Simulation summary

bare Cu(111) surface, reaction [C4H9S]* + Co(CO)3(NO) → [C4H9S]Co(CO)2(NO)* + CO at a full inhibitor layer of butanethiol (bound by BuSH → C4H9S* + ½ H2; 6.1 per nm²), lateral cell area 1.48 nm², under 10 Pa of gas; transition-state theory on r²SCAN+rVV10 (remark: not checked against measurements; from a constrained structure, not a true saddle; the final products' energy is unknown; with estimated vibrations); log10 of the net rate per site in s⁻¹ at 150 °C, ignoring competing reactions -38.8; log10 of the net rate per site in s⁻¹ at 250 °C, ignoring competing reactions -31.4; log10 of the net rate per site in s⁻¹ at 350 °C, ignoring competing reactions -26.4
amorphous WO3 with 4.1 OH per nm² (a model of tungsten's native oxide), H2O adsorbed on a full inhibitor layer of trimethoxy(propyl)silane (bound by Si(nPr)(OMe)3 + H* → SiC5H13O2* + CH4O; 2.0 per nm²), 1.46 nm² cell; transition-state theory on rev-vdW-DF2//r²SCAN+rVV10 (remark: r2SCAN+rVV10 missed its lab check on layers' densities and losses; one patch of a glass that a learned potential made); log10 k_des (k_des in s⁻¹) for desorption of the intact molecule at 150 °C 12.7
hexagonal-phase La2O3(0001) hydroxylated to 10.0 OH groups/nm², reaction Ru(tmm)(CO)3 → RuC7H6O3* (in which the surface's O-H bond parts; Ru(tmm)(CO)3 = tricarbonyl(trimethylenemethane)ruthenium) at a full inhibitor layer of butanethiol (bound by BuSH + OH* → C4H9S* + H2O; 5.8 per nm²), 1.20 nm² of surface per supercell; rev-vdW-DF2//r²SCAN+rVV10 (remark: not checked against measurements; from a constrained structure, not a true saddle; the slab has a lower form; the surface has many forms, and lower ones may exist); apparent activation energy relative to the separated reactants 5.68 eV; activation energy from the adsorbed state 5.95 eV; ΔE_TS = E_TS(with inhibitor) − E_TS(without inhibitor), best site on each surface 5.69 eV
(-111) facet of monoclinic HfO2 bearing 2.3 terminal and 2.3 bridging hydroxyl (OH) groups per square nanometer, reaction O-H* + Hf(NEtMe)4 → O-Hf(NEtMe)3* + HNEtMe (Hf(NEtMe)4 = tetrakis(ethylmethylamido)hafnium), 1.31 nm² of surface per supercell; ωB97M-V//r²SCAN+rVV10 (remark: r2SCAN+rVV10 missed its lab check on barriers); activation energy from the adsorbed state 0.24 eV; apparent activation energy relative to the separated reactants -2.53 eV
amorphous-like RuO2 layer on Ru(0001) with 3.8 surface OH per nm² (modelling Ru's native oxide), reaction CoCp2 → C10H9Co* + H* (by C-H scission, and then H2O leaves to the gas, taking the surface's OH with it; CoCp2 = bis(cyclopentadienyl)cobalt), 1.57 nm² of surface per supercell; r²SCAN+rVV10 (remark: one patch of a glass that a learned potential made); Bader charge on the reacting Ru atom in the transition state 1.30 e; Bader charge on the reacting O atom in the transition state -1.14 e; Bader charge on the reacting C atom in the transition state -0.30 e; Bader charge on the reacting H atom in the transition state 0.51 e
clean TiN(100), bis(cyclopentadienyl)nickel adsorbed on a full inhibitor layer of aniline (bound by aniline → C6H6N* + ½ H2; 4.5 per nm²), 1.78 nm² of surface per supercell; r²SCAN+rVV10 (remark: not checked against measurements; its electronic state is in doubt); molecular adsorption energy, E(surface + molecule) − E(surface) − E(molecule) -0.49 eV
amorphous Al2O3 with 7.2 F per nm², tetrakis(tert-butoxo)hafnium adsorbed, 2.22 nm² cell; r²SCAN+rVV10 (remark: includes a rearrangement of the surface; one patch of a glass that a learned potential made; the slab has a lower form); change in surface dipole moment per simulation cell upon adsorption (positive when its positive end faces outward) 1.59 e Å; ΔZPE for adsorption 0.17 eV; harmonic adsorption entropy at 250 °C and 1 bar -303 J/(mol K)
bare W(110), bis(ethylcyclopentadienyl)ruthenium adsorbed on a full inhibitor layer of aniline (bound by aniline → C6H6N* + ½ H2; 2.7 per nm²), 1.48 nm² cell; optB88-vdW//r²SCAN+rVV10 (remark: not checked against measurements); molecular adsorption energy, E(surface + molecule) − E(surface) − E(molecule) -1.18 eV
dried amorphous SiO2, with strained, exposed Si and 1.4 free OH per nm², reaction [C2H6N]* + Ru(tmm)(CO)3 → [C2H6N]Ru(tmm)(CO)2* + CO (Ru(tmm)(CO)3 = tricarbonyl(trimethylenemethane)ruthenium) at a full inhibitor layer of (dimethylamino)trimethylsilane (bound by SiMe3(NMe2) → SiC3H9* + C2H6N*; 0.7 per nm²), 1.45 nm² cell; r²SCAN+rVV10 (remark: not checked against measurements; one patch of a glass that a learned potential made; the slab has a lower form); ΔE_r for forming the adsorbed products from the non-interacting reactants 1.14 eV; overall reaction energy, separated reactants to separated products 1.32 eV
ZnO(0001) (wurtzite, hydroxylated, bridging OH 5.6/nm²), reaction MoF6 → MoF5* + F*, lateral cell area 1.08 nm², under 10 Pa of gas; transition-state theory on rev-vdW-DF2//r²SCAN+rVV10 (remark: this method missed its lab check on sticking probabilities; includes a rearrangement of the surface; other bonds change too; the polar slab has an unscreened field; the product can fall back, so it assumes a further step that takes 1 s); log10 of the net rate per site in s⁻¹ at 150 °C, ignoring competing reactions 3.4; log10 of the net rate per site in s⁻¹ at 250 °C, ignoring competing reactions 2.9; log10 of the net rate per site in s⁻¹ at 350 °C, ignoring competing reactions 2.6; log10 of the net rate per site in s⁻¹ at 450 °C, ignoring competing reactions 2.4
bare Co(0001) surface, reaction C4H9S* + H2 → BuSH + H* at a full inhibitor layer of butanethiol (bound by BuSH → C4H9S* + ½ H2; 6.1 per nm²), 1.47 nm² of surface per supercell; optB88-vdW//r²SCAN+rVV10 (remark: r2SCAN+rVV10 missed its lab check on layers' densities and losses; a higher saddle may lie on the way; a lower path may exist; the saddle may be that of another motion); apparent activation energy relative to the separated reactants 1.10 eV; max ΔE‡ from a minimum on the path 0.67 eV
bare Rh(111) surface, reaction Ru(EtCp)2 → C14H17Ru* + H* (by C-H scission; Ru(EtCp)2 = bis(ethylcyclopentadienyl)ruthenium) at a full inhibitor layer of (dimethylamino)trimethylsilane (bound by SiMe3(NMe2) → SiC5H14N* + ½ H2; 2.0 per nm²), less one molecule per cell,, lateral cell area 0.99 nm², under 10 Pa of gas; transition-state theory on r²SCAN+rVV10 (remark: not checked against measurements; crowded by its periodic images; r2SCAN+rVV10's magnetism here may be an artefact; with estimated vibrations); activation energy for reaction out of the adsorbed state from the Arrhenius equation at 250 °C 0.49 eV; log10(A / s⁻¹) for the reaction from the adsorbed state at 250 °C 13.0; base-10 logarithm of the unimolecular rate constant from the adsorbed state in s⁻¹ at 250 °C 8.3
amorphous MoO3 slab with a surface OH density of 4.1 per nm², modeling the native oxide on molybdenum, reaction Ru(tmm)(CO)3 → Ru(tmm)(CO)2* + CO (Ru(tmm)(CO)3 = tricarbonyl(trimethylenemethane)ruthenium) at a full inhibitor layer of butylphosphonic acid (bound by BuPO3H2 + OH* → PC4H10O3* + H2O; 3.4 per nm²), lateral cell area 1.46 nm², under 10 Pa of gas; transition-state theory on rev-vdW-DF2//r²SCAN+rVV10 (remark: not checked against measurements; a structure isn't fully relaxed; from a constrained structure, not a true saddle; one patch of a glass that a learned potential made; with estimated vibrations); log10 of the net rate per site in s⁻¹ at 150 °C, ignoring competing reactions -23.0; log10 of the net rate per site in s⁻¹ at 250 °C, ignoring competing reactions -18.5; log10 of the net rate per site in s⁻¹ at 350 °C, ignoring competing reactions -15.5
bare Mo(110) surface, reaction [C6H13S]* + MoCl5 → Cl* + [C6H13S]MoCl4* at a full inhibitor layer of hexanethiol (bound by HexSH → C6H13S* + ½ H2; 5.9 per nm²), less one molecule per cell,, lateral cell area 1.54 nm², under 10 Pa of gas; transition-state theory on optB88-vdW//r²SCAN+rVV10 (remark: not checked against measurements; from a constrained structure, not a true saddle; the adsorbed precursor is ionized, so this holds only at about one per cell; the reference layer relaxed to a lower form; the separated products may be too high; the top may be a constrained point on the way into the layer; with estimated vibrations); log10 of the net rate per site in s⁻¹ at 250 °C, ignoring competing reactions 1.8; log10 of the net rate per site in s⁻¹ at 400 °C, ignoring competing reactions 2.7; log10 of the net rate per site in s⁻¹ at 550 °C, ignoring competing reactions 2.1
bare cubic TaN(100), distorted, reaction Hacac → C5H8O2* (in which its C bonds to the surface's N; Hacac = acetylacetone (enol)), 1.54 nm² cell, gas at 10 Pa; transition-state theory on r²SCAN+rVV10 (remark: this method missed its lab check on sticking probabilities; a structure isn't fully relaxed; the ideal slab's distortion is peculiar to this cell; with estimated vibrations); log10(A / s⁻¹) for the reaction from the adsorbed state at 250 °C 13.2; base-10 logarithm of the unimolecular rate constant from the adsorbed state in s⁻¹ at 250 °C -4.2
bare Ru(0001), reaction Al(iBu)3 → Al(iBu)2* + iBu* (Al(iBu)3 = triisobutylaluminium) at a full inhibitor layer of aniline (bound by aniline → C6H6N* + ½ H2; 1.9 per nm²), 1.57 nm² cell, gas at 10 Pa; transition-state theory on rev-vdW-DF2//r²SCAN+rVV10 (remark: not checked against measurements; an unconfirmed saddle; with estimated vibrations); base-10 logarithm of the unimolecular rate constant from the adsorbed state in s⁻¹ at 250 °C -1.1
w-CoO(0001) with a bridging OH density of 5.7 × 10¹⁴ cm⁻² (Co native oxide model), MoO2Cl2 adsorbed on a full inhibitor layer of 3-hexyne (bound by hexyne + H* → C6H11*; 2.8 per nm²), less one molecule per cell,, 1.40 nm² of surface per supercell; transition-state theory on r²SCAN+rVV10 (remark: not checked against measurements; with estimated vibrations); Arrhenius activation energy E_a,des for desorption of the intact molecule, T = 400 °C 2.14 eV; log10 of the prefactor of molecular desorption in s⁻¹ at 400 °C 17.7; log10 k_des (k_des in s⁻¹) for desorption of the intact molecule at 250 °C -2.9; log10 k_des (k_des in s⁻¹) for desorption of the intact molecule at 400 °C 1.7; log10 k_des (k_des in s⁻¹) for desorption of the intact molecule at 550 °C 4.6
bare NiSi(010) surface, indexed in Pnma with b as the shortest axis, reaction C4H9S* → C4H9* + S* at a full inhibitor layer of butanethiol (bound by BuSH → C4H9S* + H*; 4.4 per nm²), 1.13 nm² of surface per supercell; transition-state theory on optB88-vdW//r²SCAN+rVV10 (remark: r2SCAN+rVV10 missed its lab check on layers' densities and losses; a lower path may exist; the slab has a lower form; with estimated vibrations); activation energy of the forward reaction from the local Arrhenius slope at 250 °C 0.42 eV; lg(k_forward/s⁻¹) at 250 °C 9.5; log10(forward TOF / s⁻¹) at 250 °C, without the back reaction 9.5
clean tetragonal W2N(001) with a β-Mo2N-type structure, reaction MoO2Cl2 → MoO2Cl* + Cl* at a full inhibitor layer of (dimethylamino)trimethylsilane (bound by SiMe3(NMe2) → SiC5H14N* + ½ H2; 2.0 per nm²), less one molecule per cell,, 1.46 nm² of surface per supercell; rev-vdW-DF2//r²SCAN+rVV10 (remark: not checked against measurements; its electronic state is in doubt; the slab has a lower form); apparent activation energy relative to the separated reactants -4.38 eV; activation energy from the adsorbed state 0.77 eV; ΔE_TS = E_TS(with inhibitor) − E_TS(without inhibitor), best site on each surface 1.21 eV; ΔE_r for forming the adsorbed products from the non-interacting reactants -5.31 eV
(NH2 + H)/Si(100)-(2×1) (1 NH2 and 1 H per dimer, all NH2 on the same side of the row), reaction MoOCl4 → MoCl4* + O*, lateral cell area 1.18 nm², under 10 Pa of gas; transition-state theory on HSE06-D3(BJ)//r²SCAN+rVV10 (remark: r2SCAN+rVV10 missed its lab check on sticking probabilities; an electron probably moves on adsorption; with estimated vibrations); log10 of the net rate per site in s⁻¹ at 150 °C, ignoring competing reactions 3.6; log10 of the net rate per site in s⁻¹ at 250 °C, ignoring competing reactions 4.1; log10 of the net rate per site in s⁻¹ at 350 °C, ignoring competing reactions 4.1; log10 of the net rate per site in s⁻¹ at 450 °C, ignoring competing reactions 4.1